Simulation summary

We ran optB88-vdW//rev-vdW-DF2 on the reaction MoOCl4* → MoOCl3* + Cl* on Mo(110) precovered with 5.3 NH per nm² (1.12 nm² cell) (remark: the same calculation in rev-vdW-DF2 missed its lab check on clean surfaces' barriers; the layer rearranges into a higher form than its reference, and a lower one may exist; no saddle, as the path falls straight to the products) and found that its maximum energy along the proposed reaction path, relative to the gas-phase reactant is -5.59 eV.